O replacing N (6-fold site) in ZnHfN2 (space group P3m1, No. 156) (1 in every 18 substituted) was studied in hybrid DFT (HSE06), where its computed widest gap in the density of states around EF equals 2.970 eV and its computed E_LUMO − E_HOMO equals 0.000 eV.
Within r2SCAN+SOC, LaPdZnGa2 (space group I-4m2, No. 119) is found to have a computed bandgap energy of 0.00 eV.
BaMnAs2O8 (space group C2/m, No. 12) was studied in PET-OMat-S (machine-learned potential) (remark: not the ground state), where its incompressibility equals 56 GPa.
Within HISS+SOC, a sheet of CaTlI3 (space group P21/m, No. 11) (3 ML) is found to have an EA of 2.68 eV.
Ga substituting for Sn (site 5 of 7) in Ni6Sn7Bi (space group Pm) (1 in 14) was studied in hybrid DFT (HSE06), where its density of states within about 0.4 eV of the Fermi energy equals 0.322 states/eV per atom.
The (001) surface of tetragonal YC2 (space group I4/mmm) (15.4 Å film) was studied in DFT (r2SCAN), where its computed bandgap energy equals 0.00 eV. Experimentally, bulk YC2 (CaC2 type (C11a), body-centred tetragonal, I4/mmm) has a band gap of 0 eV (a metal, no gap).
A neutral Al-on-Ag antisite (5-fold site) in BaAg2Al2 (space group P4/nmm, No. 129) (30-atom supercell) was studied in DFT (r2SCAN), where its mean radial displacement of the defect's first coordination shell (positive outward) equals -0.124 Å and its largest displacement of a host atom equals 0.370 Å.
Pd5Au2Te (space group I4/mmm, No. 139) was studied in DFT (PBEsol), where its incompressibility equals 178 GPa.
A (101)-oriented surface of AgAlSe2 (silver aluminum selenide) (space group P42/m, No. 84) (slab thickness = 4.3 Å) was studied in hybrid DFT (HSE06), where its surface energy σ equals 0.34 J m-2.
Within hybrid DFT (HSE06), Pb replacing Sn in SnGe11 (space group C222, No. 21) (1 in every 4 substituted) is found to have a density of states within about 0.4 eV of the Fermi energy of 0.015 states/eV per atom.
A neutral Sc-on-Au antisite (8-fold site) in Sc4Au3In (space group R-3m, No. 166) (32-atom supercell) was studied in r2SCAN+SOC, where its density of states within about 0.4 eV of the Fermi energy equals 0.833 states/eV per atom.
Sb replacing Cd in wurtz-stannite Ag2CdSiS4 (1 in every 4 substituted) was studied in vdW-DF2, where its total spin magnetic moment of the cell equals 1 μ_B and its largest single-site spin moment (m_max) equals 0.540 μ_B.
Within DFT (r2SCAN), Ga replacing Al (8-fold site) in CoAgAl3 (space group P3m1, No. 156) (1 in every 18 substituted) is found to have a density of states within about 0.4 eV of the Fermi energy of 0.299 states/eV per atom.
SrCaCdP2 (space group Cmc21, No. 36) was studied in DFT (r2SCAN), where its θD from the mean sound velocity equals 324.6 K.
the ordered LaIn0.25Ga0.75 (11-20) surface (space group R-3m, No. 166) (slab thickness = 5.3 Å) was studied in DFT (PBEsol) (remark: doubtful: the cells may differ in a second way, such as a distortion that only some of them made, so their differences needn't come from the stated change), where its density of states within about 0.2 eV of the Fermi energy equals 0.872 states/eV per atom.
As substituting for C (4-fold site) in GeSi3C3Sn (space group Amm2) (1 in 12) was studied in SevenNet-0 (machine-learned potential), where its substitution energy equals 0.99 eV.